DD-r2SCAN predicts that the complex formed by a carbon vacancy defect and nitrogen at the carbon position in 3C-SiC [F-43m] (most favourable atomic arrangement for each defect charge) (remark: not checked against measurements) has a defect relaxation volume for q = 0 of -2.6 Å3, a biaxial strain coefficient of the defect formation energy ((001) plane, tensile positive), lowest value over all orientations, charge state 0 of 27 meV/%, a (dE_f/dε_∥)_max over orientations, (001) biaxial strain, tension positive, q = 0 of 64 meV/%, a strain derivative of the defect formation energy for uniaxial stress along [110] (tensile strain positive), charge state 0, minimum over defect orientations of -108 meV/% and a strain derivative of the defect formation energy for uniaxial stress along [110] (tensile strain positive), charge state 0, maximum over defect orientations of 175 meV/%.